{"formula": "cubic tungsten", "sg": "Im-3m", "case": "Ge solute–vacancy exchange jump into a neighboring W site, jump vector (0.5, 0.5, 0.5) in fractional coordinates, jump length 2.74 Å", "xc": "PBEsol + a wind-force scattering model", "remark": "the same calculation in r2SCAN missed its lab check; its sign is often wrong in transition metals", "electron-wind coefficient K = Z*_wind ρ for current along the jump (negative for a push along the electron flow) [μΩ-cm]": 43}
{"formula": "tetragonal tungsten disilicide", "sg": "I4/mmm", "case": "migration of a lattice Si atom into a neighboring V_Si site, jump vector (-0.5, -0.5, -0.17) in fractional coordinates, jump length 2.63 Å", "xc": "LAK + a wind-force scattering model", "remark": "the same calculation in r2SCAN missed its lab check; the scattering model may not suit this case; the calculated sign isn't robust; its sign is often wrong in transition metals", "electron-wind coefficient K = Z*_wind ρ for current along the jump (negative for a push along the electron flow) [μΩ-cm]": -6}
{"formula": "Ru", "sg": "P63/mmc", "case": "jump of one solute Pd atom into a neighboring Ru vacancy, 2.7 Å jump with fractional vector 1, 1, 0", "xc": "LAK + a wind-force scattering model", "remark": "the same calculation in r2SCAN missed its lab check; its sign is often wrong in transition metals", "electron-wind coefficient K = Z*_wind ρ for current along the jump (negative for a push along the electron flow) [μΩ-cm]": -35}
{"formula": "cubic aluminum", "sg": "Fm-3m", "case": "Ir solute–vacancy exchange jump into a neighboring Al site, jump vector (0, 0.5, 0.5) in fractional coordinates, jump length 2.83 Å", "xc": "PBEsol + a wind-force scattering model", "remark": "the same calculation in r2SCAN missed its lab check", "electron-wind coefficient K = Z*_wind ρ for current along the jump (negative for a push along the electron flow) [μΩ-cm]": -675}
{"formula": "Ir", "sg": "Fm-3m", "case": "jump of one solute Cu atom into a neighboring Ir vacancy, 2.72 Å jump with fractional vector 0, 0.5, 0.5", "xc": "LAK + a wind-force scattering model", "remark": "the same calculation in r2SCAN missed its lab check; the calculated sign isn't robust; its sign is often wrong in transition metals", "electron-wind coefficient K = Z*_wind ρ for current along the jump (negative for a push along the electron flow) [μΩ-cm]": 3}
{"formula": "hexagonal palladium silicide", "sg": "P-62m", "case": "migration of a lattice Si atom into a neighboring V_Si site, 3.5 Å hop between symmetry-equivalent Si sites (Wyckoff 1b), jump vector (0, 0, 1) in fractional coordinates", "xc": "RPBE + a wind-force scattering model", "remark": "the same calculation in r2SCAN missed its lab check; the crystal distorts easily, so it may depend on the cell; may depend on the cell's size; another atom leaves its site on the way; its sign is often wrong in transition metals", "electron-wind coefficient K = Z*_wind ρ for current along the jump (negative for a push along the electron flow) [μΩ-cm]": 68}
{"formula": "cubic copper", "sg": "Fm-3m", "case": "Co solute–vacancy exchange jump into a neighboring Cu site, jump vector (0, 0.5, 0.5) in fractional coordinates, jump length 2.53 Å", "xc": "PBEsol + a wind-force scattering model", "remark": "the same calculation in r2SCAN missed its lab check; the saddle point is unconfirmed; the functionals differ widely", "electron-wind coefficient K = Z*_wind ρ for current along the jump (negative for a push along the electron flow) [μΩ-cm]": -461}
{"formula": "orthorhombic calcium monosilicide", "sg": "Cmcm", "case": "migration of a lattice Ca atom into a neighboring V_Ca site, jump vector (0, 0.28, -0.5) in fractional coordinates, jump length 3.55 Å", "xc": "LAK + a wind-force scattering model", "remark": "the same calculation in r2SCAN missed its lab check; the calculated sign isn't robust", "electron-wind coefficient K = Z*_wind ρ for current along the jump (negative for a push along the electron flow) [μΩ-cm]": 95}
{"formula": "Rh", "sg": "Fm-3m", "case": "jump of one solute Zr atom into a neighboring Rh vacancy, 2.69 Å jump with fractional vector 0, 0.5, 0.5", "xc": "r2SCAN + a wind-force scattering model", "remark": "this method missed its lab check; its sign is often wrong in transition metals", "electron-wind coefficient K = Z*_wind ρ for current along the jump (negative for a push along the electron flow) [μΩ-cm]": 65}
{"formula": "Ru2Al3", "sg": "I4/mmm", "case": "jump of one host Ru atom into a neighboring Ru vacancy, 3.08 Å jump with fractional vector 0, -1, 0", "xc": "PBEsol + a wind-force scattering model", "remark": "the same calculation in r2SCAN missed its lab check; its sign is often wrong in transition metals", "electron-wind coefficient K = Z*_wind ρ for current along the jump (negative for a push along the electron flow) [μΩ-cm]": -528}
{"formula": "orthorhombic Al3Ni5", "sg": "Cmmm", "case": "migration of a lattice Al atom into a neighboring V_Al site, migration between symmetry-equivalent Al sites at Wyckoff position 4j, jump length 3.31 Å, vector (0.5, 0.06, 0) in lattice coordinates, a < b setting", "xc": "LAK + a wind-force scattering model", "remark": "the same calculation in r2SCAN missed its lab check; its sign is often wrong in transition metals", "electron-wind coefficient K = Z*_wind ρ for current along the jump (negative for a push along the electron flow) [μΩ-cm]": 70}
{"formula": "cubic Al2Y", "sg": "Fd-3m", "case": "migration of a lattice Y atom into a neighboring V_Y site, jump vector (-0.25, 0.25, 0.25) in fractional coordinates, jump length 3.4 Å", "xc": "PBEsol + a wind-force scattering model", "remark": "the same calculation in r2SCAN missed its lab check; its sign is often wrong in transition metals", "electron-wind coefficient K = Z*_wind ρ for current along the jump (negative for a push along the electron flow) [μΩ-cm]": -285}